Computed values

When trigonal Ca3Au2 (No. 164) is calculated with PET-MAD-S 1.6 (machine-learned potential), the B0 is 40 GPa.
We ran PBEsol on tetragonal Ba3Sc2O6 (No. 139) and found that its c13 is 63.16 GPa, its c33 is 165.0 GPa, its c44 is 42.67 GPa, its Poisson's ratio (Voigt–Reuss–Hill average) is 0.299, its polycrystalline longitudinal elastic wave velocity vl is 5.500 km/s and its transverse elastic wave velocity in the polycrystal is 2.946 km/s.
When monoclinic Mg4ZnCdS6 (No. 12) is calculated with r²SCAN, the transverse elastic wave velocity in the polycrystal is 3.633 km/s and the Debye characteristic temperature from elastic data is 459.6 K.
When orthorhombic RbAgGaF5 (No. 47) is calculated with DD-RSH-CAM, the calculated lowest direct bandgap is 9.375 eV.
When TaRuCo (P63/mmc) (at 3 GPa) is calculated with r2SCAN+rVV10, the V/N is 13 A^3/atom.
When rhombohedral Mg3Zr2 (No. 166) is calculated with r²SCAN, the softest optical mode frequency at q = 0 (negative if unstable) is 64.72 cm⁻¹.
When monoclinic TiMoGe4 (No. 12) is calculated with WC, the average DOS within approximately ±0.2 eV of the Fermi level is 0.362 states/eV per atom.
When tetragonal TiPdIrAu (No. 119) is calculated with SevenNet-0 (machine-learned potential), the arithmetic mean of the Voigt and Reuss shear moduli is 41.49 GPa, the aggregate Young's modulus Y (VRH) is 116.5 GPa, the c11 is 239.0 GPa, the c12 is 194.3 GPa, the c13 is 182.9 GPa and the c33 is 218.2 GPa.
We ran BLYP on tetragonal CaZnTa2N2O4 (No. 121) and found that its CBM effective mass is 0.44 m_e.
When rhombohedral RbK2LaCl6 (No. 146) (+4.5% [0001] uniaxial strain) is calculated with PBEsol, the softest optical mode frequency at q = 0 (negative if unstable) is 49.75 cm⁻¹, the mean clamped-ion dielectric constant is 2.434, the static refractive index n(0) averaged over directions is 1.560 and the optical birefringence (extraordinary minus ordinary) is 0.001.
When triclinic In5SnSb3Te (No. 1) is calculated with r²SCAN, the largest Sb–ligand distance in the first coordination shell is 2.853 Å.
We ran PET-OMat-S (machine-learned potential) on cubic Ba2ZrGeO6 (No. 225) and found that its V/N is 14 A^3/atom.
When tetragonal RbMgH2F (No. 123) (+0.75% [110] uniaxial strain) is calculated with PBEsol+D4, the softest optical mode frequency at q = 0 (negative if unstable) is 157.0 cm⁻¹, the mean clamped-ion dielectric constant is 3.148 and the static refractive index n(0) averaged over directions is 1.774.
When monoclinic InAuI2 (No. 12) is calculated with PBEsol, the arithmetic mean of the Voigt and Reuss shear moduli is 5.68 GPa, the aggregate Young's modulus Y (VRH) is 15.19 GPa, the Poisson's ratio (Voigt–Reuss–Hill average) is 0.336, the polycrystalline longitudinal elastic wave velocity vl is 1.923 km/s, the transverse elastic wave velocity in the polycrystal is 0.956 km/s and the Debye characteristic temperature from elastic data is 95.21 K.
We ran SevenNet-l3i5 (machine-learned potential) on trigonal BaLaZn2Si2 (No. 164) (+2% isotropic strain within the (0001) plane) and found that its ΔE vs. the undeformed cell is 5.711 meV/atom and its mean in-plane stress σ∥ (positive = tensile) is 1.795 GPa.
When trigonal Cs6OTe2 (No. 164) is calculated with PBEsol, the V/N is 41 A^3/atom.
When hexagonal ordered SrAg4Zn0.5Hg0.5 (No. 187) is calculated with mBEEF, the ΔEf is -0.2 eV atom⁻¹.
When NiBiSe (Pmn21) is calculated with PBEsol, the V/N is 20 A^3/atom.
When monoclinic ordered In0.25Ga0.75Sb0.25As0.75 (No. 6) is calculated with MACE-MPA-0+D3(BJ) (machine-learned potential), the B0 is 60 GPa.
We ran HSE06 on monoclinic ordered Ta0.75Nb0.25As (No. 5) and found that its ΔEf is -0.8 eV atom⁻¹.
We ran PBEsol on rhombohedral GaGeSb2 (No. 166) and found that its average DOS within approximately ±0.2 eV of the Fermi level is 0.498 states/eV per atom, its mean magnitude of the group velocity on the Fermi surface is 11.20 10⁵ m/s, its arithmetic mean of the Voigt and Reuss shear moduli is 25.81 GPa, its aggregate Young's modulus Y (VRH) is 68.60 GPa, its c11 is 100.9 GPa and its c12 is 42.34 GPa.
We ran PBEsol on rhombohedral BaYTe2 (No. 166) and found that its Debye characteristic temperature from elastic data is 213.3 K.
When rhombohedral magnesium cyanamide (No. 166) (+1% isotropic strain within the (0001) plane) is calculated with PBEsol, the calculated band gap is 3.7 eV.
We ran WC on tetragonal MoVFeAl (No. 99) (using the MoMnFeAl cell parameters) and found that its net magnetic moment μ is 0.4 μ_B/atom.